| compound | space group | case | method | zone efficiency of a planar lens at 365 nm [%] |
|---|---|---|---|---|
| InAl3N4 | Cm, no. 8 | - | Meep, on r²SCAN with the gap of HSE06 | 76.5 |
| Sr3LaNb3O12 | R3 | gap: G0W0, wavelength: 365, pitch: 164, height: 292 | Meep, on r²SCAN with the gap of G0W0 from r²SCAN | 69.8 |
| Ga4SnSb2Te | I-4 | - | Meep, on r²SCAN with the gap of HSE06 | 11.3 |
| wurtzite GaP | - | - | Meep, on r²SCAN+rVV10 with the gap of HSE06 | 38 |
| wurtzite LiCl | - | - | Meep, on r²SCAN+rVV10 with the gap of HSE06 | 23.1 |
| SrCa3Hf4O12 | Pm, no. 6 | - | Meep, on r²SCAN with the gap of HSE06 | 56.3 |
| InAl2N3 | Cmc21, no. 36 | - | Meep, on r²SCAN with the gap of HSE06 | 80.5 |
| stannite Cu2ZnSiTe4 | I-42m, no. 121 | - | Meep, on r²SCAN with the gap of HSE06 | 11.3 |
| MgBe2As2 | P-3m1 | - | Meep, on r²SCAN with the gap of HSE06 | 44.7 |
| Y2Ge2O7 | P21/c, no. 14 | - | Meep, on r²SCAN with the gap of HSE06 | 38.2 |